Simulation summary

With PBEsol, we obtain for CdSSeZn [Pmm2] ((001) biaxial strain, ε = +1.2%) an atomic volume of 23.6 A^3/atom.
Calculations on Ag2BaSb2Sr [P-4m2] with HSE06 yield an atomic volume of 33.8 A^3/atom.
Calculations on CaAu3B [P-6m2] with PBEsol yield an atomic volume of 17.4 A^3/atom.
Calculations on BiMg3N [Pm-3m] (pressurized to 15 GPa) with GAM yield an atomic volume of 15.3 A^3/atom.